At the CCSD(T) with measured sublimation enthalpies level, W(s) formation from W(CO)₆(g) and 6 NH₃(g) with 6 HCN(g) and 6 H₂O(g) as by-products shows a reaction enthalpy at 298 K of 5.63 eV. According to ωB97M(2) with measured sublimation enthalpies and rev-vdW-DF2's formation energy of the solid, the reaction Ti(N(CH3)2)2Cl2(g) + 8 SiH2I2(g) → TiSi2(s) + 4 SiI4(g) + 2 CH3NCH2(g) + 2 SiH3Cl(g) + 6 H2(g) (remark: the same calculation in ωB97M-V missed its lab check) has a reaction enthalpy at 298 K of 2.02 eV. At the ωB97M-V with measured sublimation enthalpies level, the reaction Co(acac)2(g) + 16/3 O3(g) → Co(s) + 10 CO2(g) + 7 H2(g) (acac: acetylacetonate) (remark: this method missed its lab check) shows a reaction enthalpy at 298 K of -41.97 eV. At the ωB97M-V with measured sublimation enthalpies level, the reaction Cu(hfac)(cod)(g) + SiH4(g) → Cu(s) + SiH3OC(CF3)(CHC(CF3)(O))(g) + cod(g) + 1/2 H2(g) (cod: 1,5-cyclooctadiene, hfac: hexafluoroacetylacetonate) (remark: this method missed its lab check) shows a reaction enthalpy at 298 K of -0.34 eV. According to ωB97M(2) with measured sublimation enthalpies, the reaction MoCl4(g) + 2 BH3(g) → Mo(s) + 2 BHCl2(g) + 2 H2(g) (remark: the same calculation in ωB97M-V missed its lab check) has a reaction enthalpy at 298 K of -3.70 eV. At the ωB97M-V with measured sublimation enthalpies and rev-vdW-DF2's formation energy of the solid level, the reaction Co(acac)2(g) + 2 SiH3N(CH3)2(g) → CoSi2(s) + 2 HN(CH3)2(g) + 2 CH3CCH(g) + 2 HCHO(g) + 2 CO(g) + 3 H2(g) (acac: acetylacetonate) (remark: this method missed its lab check) shows a reaction enthalpy at 298 K of 6.30 eV. At the CCSD(T) with measured sublimation enthalpies level, the reaction Ni(CH2CHCH2)Cp(g) + 16 N2O(g) → Ni(s) + 8 CO2(g) + 5 H2(g) + 16 N2(g) shows a reaction enthalpy at 298 K of -48.84 eV. According to ωB97M-V with measured sublimation enthalpies and rev-vdW-DF2's formation energy of the solid, the reaction Sc(Me-amd)3(g) + 13/2 Si2Cl6(g) → ScSi(s) + 12 SiCl2(g) + 3 C2H2(g) + 6 HCN(g) + 15 HCl(g) (Me-amd: N,N'-dimethylacetamidinate) (remark: this method missed its lab check) has a reaction enthalpy at 298 K of 46.75 eV. At the ωB97M(2) with measured sublimation enthalpies and rev-vdW-DF2's formation energy of the solid level, the reaction Ru(acac)3(g) + Al(CH3)3(g) → RuAl(s) + Hacac(g) + 2 CH3CCC(CH3)O(g) + 3/2 HCHO(g) + 3/2 CH4(g) + 1/2 H2O(g) (Hacac: acetylacetone (enol), acac: acetylacetonate) (remark: the same calculation in ωB97M-V missed its lab check) shows a reaction enthalpy at 298 K of 3.17 eV. According to CCSD(T) with measured sublimation enthalpies, the reaction Rh(acac)(CO)2(g) + 2 O3(g) → Rh(s) + 3 CO2(g) + 4 CO(g) + 7/2 H2(g) (acac: acetylacetonate) has a reaction enthalpy at 298 K of -13.24 eV. At the CCSD(T) with measured sublimation enthalpies and rev-vdW-DF2's formation energy of the solid level, the reaction MoOCl4(g) + 3 SiH3CH3(g) → MoSi2(s) + SiCl4(g) + CO(g) + 6 H2(g) + 2 CH3(g) shows a reaction enthalpy at 298 K of 0.09 eV. At the ωB97M(2) with measured sublimation enthalpies and rev-vdW-DF2's formation energy of the solid level, Mo₅Si₃ deposition via 5 Mo(CO)₆(g) + 3 SiH₃CH₃(g) → Mo₅Si₃(s) + 30 CO(g) + 3 H₂(g) + 3 CH₄(g) (remark: the same calculation in ωB97M-V missed its lab check) shows a reaction enthalpy at 298 K of 11.03 eV. According to ωB97M-V with measured sublimation enthalpies and rev-vdW-DF2's formation energy of the solid, the reaction TiI4(g) + 7/3 SiH3CH3(g) → TiSi(s) + 4/3 SiI3CH3(g) + 3 H2(g) + CH4(g) (remark: this method missed its lab check) has a reaction enthalpy at 298 K of -1.64 eV. According to CCSD(T) with measured sublimation enthalpies and rev-vdW-DF2's formation energy of the solid, the reaction 2 Ni(PF3)4(g) + 27 AlH3(N(CH3)3)(g) → Ni2Al3(s) + 24 AlF(g) + 27 N(CH3)3(g) + 57/2 H2(g) + 8 PH3(g) has a reaction enthalpy at 298 K of 16.65 eV. According to CCSD(T) with measured sublimation enthalpies, the reaction Ir(CH2CHCH2)(CO)3(g) + 7 H2O2(g) → Ir(s) + 3 CO2(g) + 3 CO(g) + 3/2 H2(g) + 8 H2O(g) has a reaction enthalpy at 298 K of -21.92 eV. According to CCSD(T) with measured sublimation enthalpies and rev-vdW-DF2's formation energy of the solid, the reaction 21 AlH3(N(CH3)3)(g) + 2 RhF6(g) → Rh2Al9(s) + 12 AlF(g) + 21 N(CH3)3(g) + 63/2 H2(g) has a reaction enthalpy at 298 K of -23.38 eV.